Simulation summary

r2SCAN+rVV10 run on La4IrAsSe2 (P2/m, No. 10) finished: mean Bader charge (La) = 1.60 e, mean Bader charge (Ir) = -1.93 e, mean Bader charge (As) = -1.72 e, mean Bader charge (Se) = -1.38 e
r2SCAN+rVV10 run on Ac4CoBr5 (Immm) finished: mean Bader charge (Co) = -2.18 e, mean Bader charge (Ac) = 1.56 e, mean Bader charge (Br) = -0.81 e
DFT-r2SCAN run on YRuIrSi2 (I-4m2) finished: mean Bader charge (Y) = 1.80 e, mean Bader charge (Ru) = -1.01 e, mean Bader charge (Ir) = -1.89 e, mean Bader charge (Si) = 0.55 e
DFT-r2SCAN run on Ni2MnGe (Cmcm, No. 63) finished: mean Bader charge (Ni) = -0.33 e, mean Bader charge (Mn) = 0.77 e, mean Bader charge (Ge) = -0.11 e
DFT-r2SCAN run on Ba3LaTa3O12 (R3m) finished: mean Bader charge (Ba) = 1.59 e, mean Bader charge (La) = 2.22 e, mean Bader charge (Ta) = 2.95 e, mean Bader charge (O) = -1.32 e
DFT-r2SCAN run on HfTi4Se8 (R-3m, No. 166) finished: mean Bader charge (Hf) = 2.02 e, mean Bader charge (Ti) = 1.62 e, mean Bader charge (Se) = -1.06 e
DFT-r2SCAN run on LiVSeS (P6_3mc, No. 186) finished: mean Bader charge (Li) = 0.89 e, mean Bader charge (V) = 1.39 e, mean Bader charge (Se) = -1.04 e, mean Bader charge (S) = -1.23 e
DFT-r2SCAN run on La2Au3Al4Sn (P-4m2) finished: mean Bader charge (La) = 1.53 e, mean Bader charge (Au) = -2.64 e, mean Bader charge (Al) = 1.48 e, mean Bader charge (Sn) = -1.07 e